With HSE06, we obtain for Ta substituting for Ti (site 1 of 5) in TiAl (space group P3m1) (1 in 20) a substitutional energy of 0.3 eV. With HSE06, we obtain for the (001) surface of FeCo3Ge (space group Cmcm) (4.0 Å film) a magnetic moment per atom of 1.8 Bohr magnetons per atom. Calculations on a (001)-oriented monoclinic VSi$_2$O$_6$ surface (space group C2/c, monoclinic) (thickness t = 5.0 Å) with PBEsol+DMFT yield a max. long-lived d moment (PM state) of 0.998 μ_B and an instantaneous d-shell moment (maximum over sites) of 1.548 μ_B. Calculations on a nanosheet of monoclinic V$_2$MoTe$_6$ (space group C2/m, monoclinic) (number of layers: 2) with LDA (remark: doubtful) yield a near-Fermi-level density of states (DOS, window half-width ≈ 0.2 eV) of 0.418 states/eV per atom. Calculations on rhombohedral LaPd$_2$Ga (space group R$\bar{3}$m, rhombohedral) with r2SCAN yield a formation energy from the elements of -0.9 eV/atom. Calculations on monoclinic V$_3$PtN (space group C2/m, monoclinic) with r2SCAN yield an average volume per atom of 12 A^3/atom. With r2SCAN, we obtain for a (100)-oriented orthorhombic Mg$_3$Zn$_2$ surface (space group Immm, orthorhombic) (thickness t = 8.8 Å) an average nearest-neighbor distance ⟨d$_{NN}$⟩ of 2.677 Å, a separation of the film's two opposite outermost atomic planes of 6.904 Å and a shortest interatomic distance of 2.505 Å. With HISS, we obtain for zinc substituting for magnesium in cubic Mg$_4$Rh$_7$As$_6$ (space group Im$\bar{3}$m, cubic) (1 of 8 replaced) a near-Fermi-level density of states (DOS, window half-width ≈ 0.4 eV) of 0.237 states/eV per atom. With PBEsol, we obtain for AcHO2 (space group P21/m) a formation energy from the elements of -2.6 eV/atom. Calculations on the (010) surface of Pb6S5Te (space group C2/m) (12.8 Å film) with AM05 yield a calculated minimum direct energy gap of 1.203 eV. Calculations on cubic BaSrCaRuO$_6$ (space group F$\bar{4}$3m, cubic) with WC (remark: not the ground state) yield a calculated electronic band gap of 0.0 eV. With PBEsol, we obtain for rhombohedral Fe$_2$CoNi$_2$ (space group R$\bar{3}$m, rhombohedral) a near-Fermi-level density of states (DOS, window half-width ≈ 0.2 eV) of 1.289 states/eV per atom, a spin polarisation of the electronic states near the Fermi level of -41.05 %, a Hill shear modulus of 67.54 GPa, a modulus of elasticity (Hill average) of 179.6 GPa, an elastic tensor component C$_{11}$ of 283.5 GPa and an elastic tensor component C$_{12}$ of 109.3 GPa. With LDA, we obtain for orthorhombic BaMgAuGa$_2$ (space group Imm2, orthorhombic) a near-Fermi-level density of states (DOS, window half-width ≈ 0.2 eV) of 0.500 states/eV per atom. Calculations on germanium substituting for nitrogen in trigonal CsNO$_2$ (cesium nitrite) (space group P3$_1$21, trigonal) (5.56% Ge-doped) with optPBE-vdW yield a net μ$_{spin}$ per cell of 1 μ_B and a maximum atom-resolved spin moment of 0.222 μ_B. Calculations on a (11$\bar{2}$0)-oriented rhombohedral Mg$_2$InN surface (space group R$\bar{3}$m, rhombohedral) (thickness t = 9.6 Å) with TM yield a near-Fermi-level density of states (DOS, window half-width ≈ 0.2 eV) of 0.291 states/eV per atom. Calculations on hexagonal Y$_2$Fe$_3$Al (space group P6$_3$/mmc, hexagonal) with MACE-MPA-0 (machine-learned potential) yield a Hill shear modulus of 42.83 GPa, a modulus of elasticity (Hill average) of 110.2 GPa, an elastic tensor component C$_{11}$ of 160.2 GPa, an elastic tensor component C$_{12}$ of 60.07 GPa, an elastic tensor component C$_{13}$ of 50.20 GPa and an elastic tensor component C$_{33}$ of 137.5 GPa. With r2SCAN, we obtain for a (11$\bar{2}$0)-oriented trigonal InGa$_3$P$_3$Sb surface (space group P3m1, trigonal) (thickness t = 10.1 Å) an ionisation energy of 5.0 eV. Calculations on SnGe3O8 (space group C2) with HSE06 yield a calculated widest DOS gap near the Fermi level E$_F$ of 4.630 eV and a calculated HOMO-LUMO gap of 4.630 eV. Calculations on Sc2PdAu (space group P4/mmm) with r2SCAN yield a near-Fermi-level density of states (DOS, window half-width ≈ 0.4 eV) of 0.689 states/eV per atom. With PBEsol, we obtain for monoclinic Cd$_5$SSe$_2$Te$_2$ (space group Cm, monoclinic) an average volume per atom of 30 A^3/atom. Calculations on orthorhombic Pd$_5$AgAu$_2$ (space group Cmmm, orthorhombic) with r2SCAN yield a transverse elastic wave velocity in the polycrystal of 1.841 km/s and a Debye temperature (elastic) of 246.3 K. Calculations on orthorhombic CuSn$_2$ (space group Pnma, orthorhombic) with SG4 (remark: doubtful: it includes the strain energy of another functional's geometry) yield a formation energy from the elements of -0.1 eV/atom. With HISS+SOC, we obtain for a (100)-oriented tetragonal LaInO surface (space group P4/nmm, tetragonal) (thickness t = 8.1 Å) (remark: doubtful: it includes the strain energy of another functional's geometry) a specific surface energy of 0.7 J m⁻². Calculations on the (110) surface of Ti3TaRu2 (space group P4/mmm) (6.5 Å film) with r2SCAN+SOC yield a near-Fermi-level density of states (DOS, window half-width ≈ 0.2 eV) of 0.740 states/eV per atom.